optB88-vdW//rev-vdW-DF2 run on AlH(CH3)(a) → Al(CH3)(a) + H(a) on the Al-terminated (100) face of RuAl (remark: the same calculation in rev-vdW-DF2 missed its lab check) finished: forward activation barrier from the adsorbed reactant = 0.88 eV